Calculated properties

Compound & Symmetry & System & Functional & Remark & Result \\
\hline
TS of the ligand exchange SiH(CH$_3$)$_3$(g) + Si$_2$H$_6$(g) → SiH$_2$(CH$_3$)$_2$(g) + CH$_3$SiH$_2$SiH$_3$(g) & - & reaction path with 2S+1 = 1 & ωB97X-D3(BJ) & - & Si···C separation in the nascent bond 2.11 angstrom; MBO(Si···C) for the bond being formed 0.61 \\
bare monoclinic HfO2(-111) & - & surface Hf atom (bonded to 6 O, and to Cl of the adsorbate; 1.3 Å below the adsorbate-free surface's top heavy atom) beside reacted HCl (split into Cl (on Hf) and H (on O)), coverage 0.76 per nm² & HSE06 ΔSCF on r²SCAN+rVV10 geometries & its lab check passed, but had no case like this; other products may be lower; less sure for a transition metal in a compound & Hf 4f7/2 chemical shift referenced to the substrate's own Hf 4f7/2 line 0.12 eV \\
organosilicate glass (SiCOH) with one methyl group to three Si (modelled as Si30C10O55H30) & - & one H2O molecule, at one cell's lowest site, centred 2.68 Å from the nearest atom of the undisturbed glass, closest contact H to O 2.14 Å & PBE0-D3(BJ) on r²SCAN+rVV10 geometries & not checked against measurements; the glass is a bond-switching model & solution energy E$_{sol}$ (gas-phase reference, negative = bound) -0.45 eV \\
Y substituting for Al at the (10-14) twin boundary in corundum Al2O3 & - & charge 0, one solute atom per 0.67 nm² & r2SCAN & not checked against measurements; the fracture surfaces are metastable & effect of solute on work of separation, per solute atom, Rice-Wang (positive = cohesion-enhancing, negative = embrittling), ground-state solute site on either fracture surface -1.08 eV; ΔW$_{sep}$ (solute at its lowest-energy fracture-surface site) -0.26 J/m^2; surface binding energy of the solute with respect to a substitutional site in bulk Al$_2$O$_3$, most stable site on either fracture surface, negative for binding -3.23 eV \\
H-covered GaN(0001)-2×2 with N adatoms & - & neutral In atom on Ga's site, 1.05 nm² cell & HSE06-D3(BJ)//r²SCAN+rVV10 & r2SCAN+rVV10 missed its lab check & segregation energy from the fifth atomic layer to the top atomic layer (a covered site) (negative if favourable) -0.19 eV; segregation energy from the fifth atomic layer to the top atomic layer (a site that bears an adatom) (negative if favourable) -0.67 eV; ΔE$_{seg}$ from the 5th to the 3rd atomic layer (negative favours segregation) -0.69 eV \\
β-Ga$_2$O$_3$ (space group C2/m) doped with 3.2×10²¹ cm⁻³ Tl (8.33% substitution on the Ga sublattice) & - & periodic array of neutral dopants, site beside 6 O, at the undoped r2SCAN lattice, site symmetry m & r2SCAN & not checked against measurements & average bond length around Tl 2.206 angstrom; smallest first-neighbour distance around thallium 2.122 angstrom; length of the longest bond between thallium and its nearest neighbours 2.294 angstrom; Tl offset from the regular lattice position 0.20 angstrom; mean nearest-neighbour distance at the substitution site in the pristine host 1.998 angstrom; mean Δa/a$_0$ (free cell) 1.229 % \\
ZrSi$_2$ & Cmcm, orthorhombic & single-crystalline, specularity parameter p = 0, average over crystal orientations & r²SCAN + a Boltzmann size-effect model & not checked against measurements; its bulk resistivity comes from a calculation that missed its lab check & 295 K resistivity of a square nanowire, 5 nm × 5 nm cross-section 76.4 μΩ·cm; 295 K resistivity of a square nanowire, 10 nm × 10 nm cross-section 48.1 μΩ·cm; 295 K resistivity of a square nanowire, 20 nm × 20 nm cross-section 33.7 μΩ·cm; 295 K resistivity of a square nanowire, 50 nm × 50 nm cross-section 25.1 μΩ·cm \\
a-InGaZnO$_4$ & - & O atom (bonded to 2 In and 2 Zn; 2.78 Å from the defect) at interstitial H (charge -1; as H on metal; nearest metals Zn at 1.7 Å, In at 2.1 Å, Zn at 2.9 Å, Ga at 3.0 Å and In at 3.2 Å) & r2SCAN & not checked against measurements; a learned potential made the glass; usually not the lowest form at this charge; includes a lasting rearrangement of the glass; without the cell's charged background, about 0.2 eV higher per unit of positive charge; with the core hole its sign may differ & O 1s XPS binding energy shift (initial-state approximation) referenced to the mean of all O sites in the defect-free film 0.30 eV; initial-state contribution to the O 1s binding energy shift, referenced to the same atom with no defect present 0.10 eV \\
clean Si(100)-p(2×2) surface with asymmetric dimers & - & surface Si atom (bonded to 3 Si, and to Hf of the adsorbate; 0.2 Å below the adsorbate-free surface's top heavy atom; one of 2 alike) beside the adsorbed product of the step HfCl4 → HfCl3* + Cl*, surface coverage 0.85 nm⁻² & HSE06 ΔSCF on r²SCAN+rVV10 geometries & its lab check passed, but had no case like this; the product may have lower forms & Si 2p3/2 XPS peak position on a binding-energy scale zeroed at the adsorbate-free surface's vacuum level and calibrated with one measured line 103.78 eV; Si 2p3/2 chemical shift referenced to the substrate's own Si 2p3/2 line -0.52 eV \\
Cl on O's site in a stack of amorphous HfO2 and amorphous SiO2 between TiN(001) electrodes with 1.7 more O per nm² & - & 2.4 Å from the electrode's outer plane at interface 1 (with the amorphous HfO2), at a site bonded to 2 Hf + 1 Ti, 8.6×10¹³ per cm² & r2SCAN & one site in one model; includes a wider rearrangement of the stack; only its sign was checked against measurements & electron injection barrier shift (positive = EWF increase) -0.28 eV \\
gas-phase dissociation dmap⁺ (rearranged) → (CH3)2NCH2C(O)CH3⁺ + H & - & parent molecule: 1-dimethylamino-2-propoxyl radical & ωB97M-V//ωB97X-D3(BJ) & not checked against measurements & ΔE$_{diss}$(0 K) 3.47 eV \\
isolated system of one neutral sodium atom and one neutral zinc atom & - & ΔE = E$_{pair}$ − ΣE_atom, lowest electronic state identified & scalar-relativistic ωB97M-V & not checked against measurements & interatomic potential at 1 Å 54.25 eV; interatomic potential at 1.1 Å 34.54 eV; interatomic potential at 1.2 Å 22.80 eV; interatomic potential at 1.3 Å 15.63 eV; interatomic potential at 1.4 Å 11.08 eV; interatomic potential at 1.5 Å 8.091 eV \\
gaseous MnI3 & - & name: manganese triiodide & ωB97X-D3(BJ) & - & ZPE 0.052 eV \\
Os & P6$_3$/mmc, hexagonal & ruthenium diffusion via vacancies, substitutional on the Os site, paired with V_Os & r2SCAN & this method missed its lab check on differences between solutes & diffusion activation energy at the equilibrium vacancy concentration 6.45 eV; diffusion activation energy at constant vacancy concentration 3.18 eV \\
CsCl-type RhAl(110) / F (8 atoms/nm²) / CsCl-type RhAl(110) stack & - & sequence from the lowest layer up, close-packed atomic rows parallel to each other & r²SCAN + Landauer transport & this method missed its lab check on sharp joins of pure metals; an idealized interface; a lower structure may exist & area-specific resistance 5.01 fΩ m²; 1 − T̄ (T̄ = mean electron transmission probability) 67.5 %; Landauer G/A 0.1347 ×10¹⁵ S/m² \\
bare Ru(0001) & - & reaction Ru(C6H6)(chd) → C12H13Ru* + H* (by C-H scission; Ru(C6H6)(chd) = (benzene)(1,3-cyclohexadiene)ruthenium) at a full inhibitor layer of aniline (bound by aniline → C6H6N* + ½ H2; 1.9 per nm²), 1.57 nm² cell & rev-vdW-DF2//r²SCAN+rVV10 & not checked against measurements; a spectator ligand has slipped on or left its metal; an unconfirmed saddle; the top may be a constrained point on the way into the layer & ΔE$_{TS}$ (vs. separated reactants) 0.18 eV; barrier height measured from the adsorbed state 1.05 eV; transition-state energy difference between the inhibited and uninhibited surfaces (inhibited − uninhibited, each at its best site) 2.80 eV \\
CH$_3$CH(CH$_3$)NCHCNC(CH$_2$)CH$_3$* → CH$_3$CH(CH$_3$)NCHCNC(CH$_2$)CH$_2$* + H* on Ni(111) & - & - & optB88-vdW//rev-vdW-DF2 & not checked against measurements & reaction energy with each species adsorbed separately -0.12 eV \\
gas-phase dissociation AlCl2(StBu) → AlCl2 + StBu & - & - & B2GP-PLYP-D3(BJ)//ωB97X-D3(BJ) & not checked against measurements & bond dissociation energy (BDE) at 0 K 3.82 eV \\
clean Al(111) surface & - & adsorbed product of the step MoOCl4 → MoOCl3* + Cl*, surface coverage 0.91 nm⁻² & r²SCAN on r²SCAN+rVV10 geometries & the product may have lower forms & work function of the adsorbate-covered surface 5.03 eV \\
otherwise H-covered Si0.75Ge0.25(001)-2×1, strained to the lattice of Si (−1.0%) & - & reaction SiHCl3(g) → SiHCl2* + Cl* (dissociative adsorption) at the two atoms of one dimer (bare Ge and bare Ge), 2.36 nm² cell & r²SCAN+rVV10 & one random arrangement of the alloy & Si–Ge distance for the bond formed in the reaction, in the product 2.37 angstrom; Cl–Ge distance for the bond formed in the reaction, in the product 2.19 angstrom \\
dried a-SiO$_2$ with strained, exposed Si sites and 1.4 free OH/nm² & - & reaction PH2(tBu) → C4H10P* + H* (by P-H scission, with the H going to the surface's O, opening one of the surface's Si-O bonds; PH2(tBu) = (tert-butyl)phosphine), 1.45 nm² surface unit cell & ωB97M-V//r²SCAN+rVV10 & not checked against measurements; one patch of a glass that a learned potential made; the slab has a lower form & reaction energy from the separated reactants to the adsorbed products -1.33 eV \\
the gas-phase dissociative ionization e⁻ + Si(NMe2)(OEt) → Si(OEt) + NMe2⁺ + 2 e⁻ & - & - & ωB97M-V//ωB97X-D3(BJ) & not checked against measurements; a ground state's spin is unsure; the ion is taken intact, though it has a lower isomer & thermochemical threshold at 0 K 12.82 eV \\
SiBr$_2$ adsorbate on the Si termination of TiSi(210) (axis convention b < c < a) & - & - & r²SCAN+rVV10//rev-vdW-DF2 & the same calculation in rev-vdW-DF2 missed its lab check & adsorption energy E$_{ads}$ (negative = bound) -2.84 eV; ΔE$_{form}$ with HBr, SiH$_4$ and H$_2$ gases as the energy reference -2.78 eV \\
gaseous Rh(C2H4) & - & name: (ethylene)rhodium & ωB97M-V without VV10//ωB97X-D3(BJ) & not checked against measurements & average static electronic dipole polarizability 8.65 Å3 \\